Calculations on a (111)-oriented cubic Ni2ZnGe surface (space group #225) (terminated by half a layer of Ni over Zn) with r2SCAN yield a work function Φ of 4.5 eV.
With r2SCAN, we obtain for a (100)-oriented orthorhombic Y3Au surface (space group #62) (terminated by 2 Y over Au) a work function Φ of 2.9 eV.
Calculations on a (001)-oriented tetragonal CaRu2GeP surface (space group #107) (terminated by P over 2 Ru) with r2SCAN yield a work function Φ of 5.4 eV.
Calculations on a (101)-oriented orthorhombic Y4CN surface (space group #74) (terminated by 3 Y over Y) with r2SCAN yield a work function Φ of 3.9 eV.
With r²SCAN+rVV10, we obtain for a (110)-oriented tetragonal Y5AlTe4 surface (space group #87) (terminated by Te over Y and Te) a work function Φ of 3.0 eV.
With r2SCAN, we obtain for a (110)-oriented tetragonal Ca7Ni4Sn13 surface (space group #83) (terminated by Sn over Ni) a work function Φ of 4.4 eV.
With r2SCAN, we obtain for a (001)-oriented tetragonal TiMoCu surface (space group #129) (terminated by Ti over Mo) a work function Φ of 3.4 eV.
With r2SCAN, we obtain for a (100)-oriented cubic NbCoRuZn surface (space group #216) (terminated by NbZn over CoRu) a work function Φ of 3.8 eV.
With r2SCAN, we obtain for a (111)-oriented cubic Laves phase LaIr2 surface (terminated by Ir over La) a work function Φ of 3.1 eV.
Calculations on the (10-10) surface of SrAs (space group P-62m) (ending in Sr over 2 As, Sr and Sr2As2) with r²SCAN+rVV10 yield a work function Φ of 2.8 eV.
With r2SCAN, we obtain for a (110)-oriented δ′-LiAl3 surface (space group #221) (terminated by 2 Al over LiAl) a work function Φ of 4.1 eV.
With r2SCAN, we obtain for a (111)-oriented cubic ZrCoIrIn surface (space group #216) (terminated by half a layer of Co over In) a work function Φ of 4.1 eV.
With r2SCAN, we obtain for a (011)-oriented orthorhombic Y4Ni3Al surface (space group #25) (terminated by Y over Ni) a work function Φ of 3.5 eV.
Calculations on a (10-10)-oriented C14 ZrAl2 surface (terminated by Zr2Al over 2 Al) with r2SCAN yield a work function Φ of 3.8 eV.
Calculations on the (021) surface of CrB-type ZrAl (space group Cmcm) (ending in Al over Zr) with r2SCAN yield a work function Φ of 4.5 eV.
Calculations on the (111) surface of Co21Ga2B6 (space group Fm-3m) (ending in Co over 7 Co) with r2SCAN yield a work function Φ of 4.9 eV.
Calculations on a (10-10)-oriented hexagonal Fe3GaGe2 surface (space group #191) (terminated by half a layer of FeGa over Ge) with r2SCAN yield a work function Φ of 4.5 eV.
With r2SCAN, we obtain for a (100)-oriented tetragonal Sc2VIr5B2 surface (space group #127) (terminated by Sc over Ir) a work function Φ of 4.4 eV.
With r2SCAN, we obtain for a (0001)-oriented hexagonal YbAgSi surface (space group #189) (terminated by Ag3Si2 over Yb3Si) a work function Φ of 4.8 eV.
With r²SCAN+rVV10, we obtain for a (001)-oriented monoclinic La6SiP2Se3 surface (space group #12) (terminated by half a layer of P over La, Se, La and Si) a work function Φ of 2.9 eV.
Calculations on a (11-21)-oriented hexagonal Zr3CoNiIrAl3 surface (space group #174) (terminated by NiAl over Zr) with r2SCAN yield a work function Φ of 4.3 eV.
Calculations on a (001)-oriented monoclinic Ca2Pt2Ga surface (space group #15) (terminated by half a layer of Ga over Ca) with r2SCAN yield a work function Φ of 3.0 eV.
With r2SCAN, we obtain for a (10-11)-oriented hexagonal SnGe surface (space group #186) (terminated by Sn over Ge) a work function Φ of 4.8 eV.
With r2SCAN, we obtain for the (001) surface of Mg2MnRh5B2 (space group P4/mbm) (ending in 5 Rh over Mg2MnB2) a work function Φ of 4.2 eV.
With r2SCAN, we obtain for a (100)-oriented orthorhombic ScRhGe surface (space group #62) (terminated by Sc over Rh) a work function Φ of 2.9 eV.
With r2SCAN, we obtain for the (221) surface of PuOsB4 (space group Cmmm) (ending in 2 B over B) a work function Φ of 4.0 eV.
With r2SCAN, we obtain for a (10-10)-oriented hexagonal ScAuGe surface (space group #186) (terminated by half a layer of Sc over AuGe) a work function Φ of 2.9 eV.
Measurements on Zr (P63/mmc) find a work function of 4.13 eV (thermionic emission). With r2SCAN, we obtain for the (0001) surface of alpha-Zr (space group P63/mmc) (ending in Zr over Zr) a work function Φ of 4.2 eV.
With r2SCAN, we obtain for a (011)-oriented orthorhombic SrPd2Al5 surface (space group #71) (terminated by half a layer of Sr over Al) a work function Φ of 2.9 eV.
With r2SCAN, we obtain for the (001) surface of Sr3Ru2O7 (space group I4/mmm) (ending in O over Sr) a work function Φ of 2.2 eV.
With r2SCAN, we obtain for a (100)-oriented cubic YNi4In surface (space group #216) (terminated by half a layer of Y over 2 Ni) a work function Φ of 3.2 eV.
Calculations on a (001)-oriented monoclinic Gd5Ir2 surface (space group #15) (terminated by GdIr over Gd) with r2SCAN yield a work function Φ of 3.2 eV.